{"formula": "ScInGaAlN4", "sg": "P2/m", "xc": "PBE", "cell volume per atom [A^3/atom]": 10.7}